Simulation summary

Crystal & Space group & Case & Theory & Result & observed \\
\hline
WSSe & P3m1 & Cl substituting for Se (site 1 of 4), 1 in 12 & PBE+D3(BJ) & lattice constant a 3.204 Å; lattice constant c 24.94 Å; mean distance from the doped site to its 3 nearest neighbours 2.511 Å; change in volume per atom -0.615 % & - \\
MnReGe$_{2}$ & No. 4 & - & DFT (PBEsol) & lattice constant a 4.808 Å; lattice constant b 4.762 Å; lattice constant c 4.809 Å; density 11.65 g/cm³; mean distance to the nearest neighbour 2.413 Å; β of the conventional cell 90.63 ° & - \\
BAlP$_{2}$ & No. 156 & Sc$_\text{Al}$, 1 in 9 & DFT (PBE) & lattice constant a 3.504 Å; lattice constant c 6.114 Å; mean distance from the doped site to its 4 nearest neighbours 2.425 Å; change in volume per atom 0.675 % & - \\
WSiC$_{2}$ & No. 156 & Al$_\text{Si}$ (site 2 of 3), 1 in 12 & DFT (r2SCAN) & lattice constant a 3.111 Å; lattice constant c 16.62 Å; mean distance from the doped site to its 4 nearest neighbours 2.003 Å; change in volume per atom 0.662 % & - \\
CuHFCl & No. 160 & Zn$_\text{Cu}$, under -1% of biaxial strain in the (0001) plane (on the ordered crystal's own axes), 1 in 8 & PBE+D3(BJ) & lattice constant a 3.815 Å; lattice constant c 16.52 Å; mean distance from the doped site to its 3 nearest neighbours 2.572 Å; change in volume per atom 1.194 % & - \\
TiZrCN & No. 99 & - & DFT (r2SCAN) & lattice constant a 3.180 Å; lattice constant c 8.974 Å & - \\
In4P2AsSb & P-42m & - & DFT (r2SCAN) & lattice constant a 6.115 Å; lattice constant c 6.128 Å & - \\
manganese metagermanate ilmenite & - & Sn$_\text{Ge}$, 1 in 8 & DFT (r2SCAN) & lattice constant a 5.063 Å; lattice constant c 14.38 Å; mean distance from the doped site to its 6 nearest neighbours 2.058 Å; change in volume per atom 1.977 % & - \\
carbon & - & sheet & DFT (PBEsol) & lattice constant a 2.461 Å; height between the outermost atoms 0.000 Å & - \\
Pb$_{3}$SiGe$_{4}$ & No. 215 & - & DFT (PBE) & lattice constant a 6.225 Å; density 6.472 g/cm³; mean distance to the nearest neighbour 2.599 Å; mean distance from Pb to its 4 nearest neighbours 2.768 Å & - \\
K$_{2}$TaNbO$_{6}$ & No. 6 & - & DFT (PBEsol) & lattice constant a 3.982 Å; lattice constant b 7.964 Å; lattice constant c 4.016 Å & - \\
GaB$_{4}$N$_{5}$ & No. 160 & - & DFT (r2SCAN) & lattice constant a 2.684 Å; lattice constant c 33.28 Å & - \\
Ge2Sb2Te5 & Cm & Pb substituting for Sb (site 1 of 2), 1 in 8 & DFT (r2SCAN) & lattice constant a 13.57 Å; lattice constant b 6.080 Å; lattice constant c 9.580 Å; mean distance from the doped site to its 6 nearest neighbours 3.195 Å; change in volume per atom 0.754 % & - \\
MoSeTe & P-6m2 & P substituting for Se, under -2.4% of biaxial strain in the (0001) plane, 12.5% P & rev-vdW-DF2 & lattice constant a 3.334 Å; lattice constant c 13.46 Å; mean distance from the doped site to its 3 nearest neighbours 2.425 Å; change in volume per atom -1.824 % & - \\
nickel monoboride & No. 63 & - & DFT (PBE) & lattice constant a 2.951 Å; lattice constant b 7.363 Å; lattice constant c 2.979 Å; density 7.133 g/cm³; mean distance to the nearest neighbour 1.946 Å; shortest distance between two atoms 1.784 Å & a = 2.93 Å (oC8, on the paper's own axes), density 7.13 g/cm³ (CrB type) \\
PdNiGeSi & No. 31 & - & DFT (PBE) & lattice constant a 3.413 Å; lattice constant b 5.613 Å; lattice constant c 6.043 Å; density 7.625 g/cm³; mean distance to the nearest neighbour 2.394 Å; shortest distance between two atoms 2.352 Å & - \\